Formula & Symmetry & Functional & Splitting of the top two valence bands [eV] \\
\hline
barium platinum titanium oxide Ba6PtTi5O18 & P3m1 & r²SCAN & 0.02 \\
GaBi3Sb2O11 & Pc & r²SCAN & 0.00 \\
yttrium silver fluoride YAgF4 & Pnma & r²SCAN & 0.00 \\
C2H11N9O8 & Cc & r2SCAN+rVV10 & 0.00 \\
intermetallic Cs3NaMg2Pb2 & Pm & r²SCAN & 0.15 \\
SrCaMgSbAs & Cmc21 & r2SCAN+rVV10 & 0.02 \\
HgK2TeSe & P2_1/m & r2SCAN+rVV10 & 0.16 \\
rubidium zinc oxide Rb2Zn3O4 & C2/c & r²SCAN & 0.00 \\
InAsO3 & R3m & r²SCAN & 0.35 \\
Zr2OsPdSb2 & I-42d & r²SCAN & 0.00 \\
thallium mercury aluminum chloride TlHg2AlCl4 & P1 & r2SCAN+rVV10 & 2.15 \\
C3H4N8O4 & P-1 & r2SCAN+rVV10 & 0.01 \\
ZrOSe & P213 & r²SCAN & 0.00 \\
LiKP2O6 & C2/c & r²SCAN & 0.00 \\
C12H9ClN2O & P-1 & r2SCAN+rVV10 & 0.08 \\
K3Br2Cl & P-3m1 & r2SCAN+rVV10 & 0.00 \\
AgSe3I & Pmna & r2SCAN+rVV10 & 0.00 \\
Cs2CdBr4 & P21/c & r2SCAN+rVV10 & 0.00 \\
ordered In2.5Ga0.5F4 & I-4 & r²SCAN & 0.00 \\
BiK2SbS4 & P2/m & r2SCAN+rVV10 & 0.37 \\
rhodium diarsenide & P2_1/c & r²SCAN & 0.02 \\
silver scandium tin sulfide AgScSnS4 & Imma & r²SCAN & 0.00 \\
sodium aluminum titanium oxide NaAlTi3O8 & Cm & r²SCAN & 0.19 \\
AlCu2BS4 & I-4 & r²SCAN & 0.13 \\